Within PBEsol ΔSCF on r2SCAN+rVV10 geometries, a C atom (bonded to 2 H and 2 C; one of 2 alike) of intact adsorbed Ru(EtCp)2 on amorphous HfO2 with 6.7 F per nm² (coverage 0.84 per nm²) (remark: not checked against measurements; one small patch, and a learned potential made the glass; the surface is metastable, as it has a lower form) is found to have a core-level C 1s binding-energy shift (relative to C bonded to 2 H and 2 C in gaseous Ru(EtCp)2) of -0.28 eV.

Within rev-vdW-DF2, HCOO on ruthenium(101̄5) with a chd precoverage of 1.2 per nm² (1.69 nm² cell, chd: 1,3-cyclohexadiene) is found to have a total net Bader charge summed over the adsorbate atoms of -0.62 e, a work-function difference between the surface with and without the adsorbate of -0.06 eV and a highest harmonic vibrational frequency of the adsorbate of 2941 cm-1.

An O atom (bonded to 2 In and 2 Zn; 2.83 Å from the defect) (the lower in coupling of 2 such) at an O vacancy holding one H (charge -1; as H on metal; the missing O was bonded to 1 In and 3 Zn; nearest metals Zn at 1.9 Å, Zn at 2.1 Å, In at 2.3 Å, Zn at 2.4 Å and Zn at 2.8 Å) in amorphous indium-zinc oxide (1:2 In:Zn) was studied in r²SCAN (remark: such values missed their lab check; a learned potential made the glass; it may ionize in a larger cell; metals trap two of the electrons, and in HSE06 such forms are almost never as stable as charge +1), where its ¹⁷O quadrupolar coupling constant C_Q equals -1.60 MHz and its asymmetry ηQ of the quadrupole coupling tensor equals 0.86.

Within HISS, a Ga vacancy with added H near the interface of amorphous HfO2 on amorphous InGaZnO4 (1.0 Å into the amorphous InGaZnO4 from interface 1) (remark: one site in one model; includes a wider rearrangement of the stack; not checked against measurements) is found to have an energy gain on capture of a free H atom (positive if bound) without change of the charge state 0 of 4.29 eV and an energy gain on capture of a free H atom (positive if bound) without change of the charge state -1 of 2.44 eV.

Within ωB97M-V/C-PCM//B3LYP-D4, the aqueous cleavage of the Ti-N bond of Ti(OOH)(OH)2-NHTi(OH)3 (a cluster model of titanium nitride in peroxide) by HO2⁻ (keeping its O-O bond) (explicit solvation by 3 further H2O, 1 mol dm⁻³ etchant, mechanism in which the metal first coordinates the new ligand) (remark: this method missed its lab check; includes the metal's uptake of water; the metal may hold too few waters; forms with a further bridge, which can be much lower, were left out) is found to have a free energy of intermediate INT4 relative to the separated reactants, unbroken bond and a new non-water ligand bound to the metal, 25 °C of -124.1 kJ/mol, a ΔG(TS4) vs. separated reactants (Ti–N cleavage, 25 °C) of -90.7 kJ/mol and a ΔG of the product complex vs. separated reactants (25 °C) of -168.8 kJ/mol.

Within r²SCAN, an In atom (with a share of the trapped electrons; neighbours O at 2.12, 2.17 and 2.22 Å; H at 2.22 Å; nearest metal In at 2.92 Å; 1.65 Å from the defect) at an O vacancy holding one H (charge -1; as H on metal; the missing O was bonded to 3 In; nearest metals In at 1.7 Å, In at 1.7 Å, In at 2.2 Å, Zn at 3.1 Å and Zn at 3.3 Å) in low-density a-InGaZnO₄ (ρ = 4.75 g/cm³) (remark: not checked against measurements; a learned potential made the glass; it may ionize in a larger cell; metals trap two of the electrons, and in HSE06 such forms are almost never as stable as charge +1; without the cell's charged background, about 0.2 eV higher per unit of positive charge; with the core hole its sign may differ) is found to have an initial-state In 1s core-level binding energy shift relative to the In average in the defect-free film of -0.13 eV and an initial-state In 1s core-level binding energy shift relative to the same atom in the defect-free structure of 0.27 eV.

Interstitial Os in MoC (space group P6̄m2) was studied in r²SCAN (remark: not checked against measurements; it pushes an atom of Mo off its site), where its heat of solution of Os from bulk osmium equals 9.70 eV.

an O vacancy near the amorphous SiO₂/β-Ga₂O₃(2̄01) interface (5.1 Å into the amorphous SiO2 from interface 1, total charge 0, reaction: Si-Si + HF → Si-F + H-Si) was studied in HISS (remark: one path at one site in one model; an end point may not be fully relaxed; not checked against measurements), where its barrier for the forward reaction equals 1.58 eV, its activation energy of the reverse reaction equals 3.30 eV and its EFS − EIS equals -1.72 eV.

Within r2SCAN+rVV10//rev-vdW-DF2, the surface reaction CH₂C(C)NCCHN_ads → CHC(C)NCCHN_ads + H_ads on CoSi₂(110), Co/Si termination (remark: the same calculation in rev-vdW-DF2 missed its lab check) is found to have a barrier height from the adsorbed reactant to the transition state of 0.62 eV.

Within r²SCAN, Au on the Sc site in cubic Sc₂O₃ (Wyckoff position 24d, coordinated by 6 O at an average distance of 2.12 Å) is found to have a minimum Au–O interatomic distance in charge state +1 of 2.00 angstrom, an off-center displacement of Au (charge state +1) of 0.08 angstrom, a minimum Au–O interatomic distance in charge state -2 of 2.02 angstrom and an off-center displacement of Au (charge state -2) of 1.09 angstrom.

Within r2SCAN+rVV10, polar orthorhombic ZrO₂ (space group 29) with cation-site Sc at 12.5% and compensating O vacancies on 3.12% of the O sublattice (biaxially strained (0%) (111) film, single Zr₂₈Sc₄O₆₂ SQS, coherent polarization reversal by exchange of the polar and nonpolar spacer layers) (remark: this method missed its lab check; the polar phase is strongly distorted; real films switch at far lower fields) is found to have an Ec,int from the path's maximum slope, forward direction of 7.8 MV/cm and an ideal coercive field from the steepest point of the switching energy profile, backward of 3.4 MV/cm.

Within HSE06 ΔSCF on r2SCAN+rVV10 geometries, a C atom (bonded to O, and to Si of the surface) of intact adsorbed CO on bare Si0.5Ge0.5(100), with buckled dimers (p(2×2)) (coverage 0.82 per nm²) (remark: one random arrangement of the alloy; less sure, as electrons probably drifted into a level that the hole pulls down) is found to have a C 1s core ionization energy (relative to the vacuum level of the surface with no adsorbate, calibrated using one experimental peak) of 292.06 eV.

Within DD-RSH-CAM, Ca on Hf's site in HfZrO4 (space group P21) (an ordered alloy) (remark: a further charge may be stable) is found to have an upper limit of the stable charge-state range of 0.00 e and a lowest charge state that is stable of -2 e.

Within LAK on r2SCAN geometries, a Zn atom (neighbours O at 2.03, 2.03, 2.05 and 2.15 Å; H at 1.76 Å; nearest metal Zn at 2.75 Å; 1.76 Å from the defect) at interstitial H (charge -1; as H on metal; nearest metals Zn at 1.8 Å, Zn at 1.8 Å, Zn at 2.5 Å, Zn at 2.7 Å and In at 3.0 Å) in amorphous In-Ga-Zn-O (In:Ga:Zn = 1:1:2) (remark: such values missed their lab check; a learned potential made the glass; usually not the lowest form at this charge) is found to have a ⁶⁷Zn quadrupole coupling constant (C_Q) of 12.0 MHz and an asymmetry ηQ of the quadrupole coupling tensor of 0.26.

A C atom (bonded to 3 H and Si; one of 2 alike) of intact adsorbed SiMe2(NMe2)2 on fluorinated wurtzite ZnO(10-10), with 11.9 F per nm² (coverage 0.75 per nm²) was studied in r2SCAN ΔSCF on r2SCAN+rVV10 geometries (remark: not checked against measurements; the surface is metastable, as it has a lower form; a bond of the surface opens), where its C 1s core-level shift with respect to C bound to 3 H and Si in gaseous bis(dimethylamino)dimethylsilane equals 1.40 eV, its initial-state C 1s CLS (ref.: C bonded to 3 H and Si in gas-phase BDMADMS) equals 2.12 eV and its final-state screening contribution to the C 1s core-level shift vs C bound to 3 H and one Si in gaseous bis(dimethylamino)dimethylsilane equals -0.72 eV.

Interstitial Mo in α-Al₂O₃ (spin magnetic moments of 1 and 2 μB in charge states +5 and +4, respectively) was studied in HISS (remark: the same atoms are lower as another defect; an unsure charge correction; this method missed its lab check), where its transition level ε(5+/4+) measured from the VBM equals 0.85 eV and its transition level ε(5+/4+) measured down from the CBM equals 8.60 eV.

Within HSE06 ΔSCF on r2SCAN+rVV10 geometries, a Si atom (in Cl2HSi; bonded to H and 2 Cl, and to O of the surface) of reacted SiHCl3 (split into Cl2HSi (on Cu and O) and Cl (on Cu)) on bare Cu₂O (111) substrate (adsorption density 0.81 nm⁻²) (remark: its lab check passed, but had no case like this; another termination may be more stable; the surface is metastable, as it has a lower form; includes a rearrangement of the slab; other products may be lower; less sure, as electrons probably drifted into a level that the hole pulls down) is found to have a Si 2p3/2 core ionization energy (relative to the vacuum level of the surface with no adsorbate, calibrated using one experimental peak) of 108.28 eV.

4-layer GaS in the AbbA-BaaB-AccA-CaaC stacking order (stacking order: bottom → top, anions: uppercase) was studied in rev-vdW-DF2 (remark: not checked against measurements; this method probably binds layers somewhat too strongly), where its interlayer binding energy Eb per interface equals 15.82 meV/Å².

Cl on O's site in amorphous Ga-Zn oxide (Ga:Zn = 5:1) (mean over sites) was studied in HSE06 (relaxed in HSE06) (remark: a learned potential made the glass; not checked against measurements), where its Fermi level, counted upwards from the conduction band minimum, at which the ion takes two electrons and parts into a neutral O vacancy and a distant ion (charge +1) equals -0.41 eV.

Within rev-vdW-DF2, a bilayer of GaSe-type Ga2SSe (S-Ga-Ga-Se from the bottom) on HfS2 in AbC AccA stacking (site order bottom to top, uppercase = anion, coherently strained layers) (remark: not checked against measurements; sensitive to the choice of valence shells) is found to have an interlayer separation measured between the facing planes of atoms of 3.042 angstrom.

An In atom (bonded to 6 O at 2.06 to 2.39 Å) in amorphous indium-gallium oxide (2:1 In:Ga) (quenched, defect-free, sample ID 7) was studied in r2SCAN with semicore states (remark: such values missed their lab check, which had only other elements; a learned potential made the glass; the sign means little, as η is near 1), where its ¹¹⁵In quadrupolar coupling constant C_Q equals -286 MHz.

An In atom (bonded to 4 O; 3.30 Å from the defect) at interstitial H (charge -1; as a hydroxyl; nearest metals Ga at 2.5 Å, Ga at 2.5 Å, Ga at 2.6 Å, Ga at 2.6 Å and Ga at 2.9 Å) in amorphous indium-gallium oxide (1:5 In:Ga) was studied in LAK on r2SCAN geometries (remark: such values missed their lab check, which had only other elements; a learned potential made the glass; metals trap two of the electrons, and in HSE06 such forms are almost never as stable as charge +1; includes a lasting rearrangement of the glass), where its ¹¹⁵In quadrupolar coupling constant C_Q equals -227 MHz.

the aqueous conversion of [Ce(C6H5O7)(OH)(H2O)4] (square antiprismatic, singlet, ligand bound by 1 alcohol O and 2 carboxyl O, protonated at carboxyl O) to [Ce(C6H5O7)(OH)(H2O)3] (capped octahedral, singlet, ligand bound by 1 alcohol O and 2 carboxyl O, protonated at carboxyl O) (balanced by liquid water; ligand, in any protonation state: citrate) was studied in ωB97M-V/SMD//B3LYP-D4 with no outer waters (remark: not checked against measurements), where its ΔG° at 25 °C equals 2.9 kJ/mol.

Within r²SCAN, a Zn atom (bonded to 3 O; to 4 O without the defect; 3.47 Å from the defect) at an O vacancy with one H 2.6 Å away (charge -1; as H on metal; the missing O was bonded to 3 In; the metals nearest to the vacant site are In at 1.9 Å, In at 2.2 Å, In at 2.3 Å, In at 2.9 Å and Zn at 3.2 Å) in amorphous In-Ga-Zn oxide (In:Ga:Zn = 10:1:1) (remark: such values missed their lab check; a learned potential made the glass; it may ionize in a larger cell; metals trap two of the electrons, and in HSE06 such forms are almost never as stable as charge +1) is found to have a ⁶⁷Zn quadrupole coupling constant (C_Q) of 49.9 MHz and an asymmetry ηQ of the quadrupole coupling tensor of 0.25.

Decohesion at a (100) layer of ruthenium atoms substituting for titanium in TiN (space group Fm3̄m) (Ru coverage 2.79 nm⁻², i.e. 1 per 4 surface primitive cells, neutral supercell, 2.12 Å interplanar spacing at the cut, both fracture faces terminated by Ti and N) was studied in PBEsol on rescaled r2SCAN geometries (remark: not checked against measurements; may depend on the slab's thickness), where its segregation energy per Ru atom from the bulk to the relaxed fracture surface (negative for an embrittler) equals -0.40 eV, its relative change in relaxed W_sep vs. the pure crystal equals -6.1 % and its relaxed work of separation W_sep (both surfaces combined) equals 2.80 J/m².

Within PBEsol on r2SCAN geometries, one impact of a neutral 15 eV Ar atom on unsupported ML h-BN (incident along the normal, aimed at a point 0.1 Å from the highest B atom, on a line that passes 0.10 Å from B at the top and 1.38 Å from N at the top, slab at 0 K, at the moment of the greatest force on the projectile) (remark: not checked against measurements; one trajectory, not a mean) is found to have a system potential energy measured from that of the unperturbed target and the free projectile of 8.04 eV.

Interstitial O complexed with substitutional N in Ge (spin magnetic moments of 0 and 1 μB in charge states +1 and 0, respectively) was studied in DD-r2SCAN (remark: such values missed their lab check), where its photon energy of vertical emission on electron capture at charge +1, if radiative equals 0.38 eV and its vertical photoionization energy for hole emission from charge state +1 equals 0.33 eV.

The band of the symmetric N-C stretch of CH3 bonded to N (3 modes per cell) at the reacting site after the step N-H* + Hf(NMe2)4 → N-Hf(NMe2)3* + HNMe2 on β-Si3N4(10-10) with 4.5 NH2 and 4.5 NH per nm² (1.3 nm² cell) was studied in rev-vdW-DF2 (remark: not checked against measurements; the product may have lower forms), where its infrared intensity per cell for polarization perpendicular to the surface equals 26 km/mol.

Within r²SCAN, C on the O site in MgO (M_tot = 1 μ_B at q = +3, M_tot = 2 μ_B at q = +2, metastable state at q = +2) (remark: it has rearranged away from the named sites; one charge is never the lowest (negative U); this method missed its lab check) is found to have a transition level ε(3+/2+) measured from the VBM of 3.18 eV and a transition level ε(3+/2+) measured down from the CBM of 2.51 eV.

Within DD-r2SCAN, Sb on Si's site in Si2N2O (space group Cmc21) (net spin 0 μB at charge -1 and 1 μB at charge -2) (remark: one charge is never the lowest (negative U); the same atoms are lower as another defect; such values missed their lab check) is found to have a full width at half maximum of the emission band at 0 K for hole capture at charge -2 of 0.56 eV.

the reaction Al(C2H5)2* + RuCl2(CO)3* → Al(C2H5)2Cl* + RuCl(CO)3* on Al/Ru-terminated RuAl(110) was studied in harmonic transition-state theory on r2SCAN+rVV10//rev-vdW-DF2 (remark: the same calculation in rev-vdW-DF2 missed its lab check on barriers; a much lower path may exist; only an estimate, as no saddle converged; the slab's lower magnetic state isn't used), where its log10 of the forward rate constant in s⁻¹ at 200 °C, per site at unit coverages equals -2.3, its log10 of the forward rate constant in s⁻¹ at 300 °C, per site at unit coverages equals 0.3, its log10 of the forward rate constant in s⁻¹ at 400 °C, per site at unit coverages equals 2.1 and its log10 of the reverse rate coefficient in s⁻¹ per surface site at 300 °C, for unit coverages of the reacting species equals -7.3.

Within LC-ωPBE-D3(BJ)/SMD//B3LYP-D4, Si–O bond cleavage in Si(OH)₂F-OSi(OH)₃ (a cluster model of SiO₂) by F⁻ in aqueous solution (4 additional explicit H₂O, etchant at 1 mol L⁻¹, associative reaction path) (remark: this method missed its lab check) is found to have a ΔG of the reactant complex vs. separated reactants (25 °C) of -10.4 kJ/mol, a Gibbs free energy change at 25 °C from the separated reactants to transition state 1 (Si-F bond-forming step) of 19.7 kJ/mol, a ΔGIM relative to the sum of the isolated reactants (adduct intermediate, T = 25 °C) of -7.3 kJ/mol, a relative free energy of TS2 at 25 °C (Si-O cleavage, separated reactants taken as zero) of 56.4 kJ/mol and a ΔG of the product complex vs. separated reactants (25 °C) of 4.4 kJ/mol.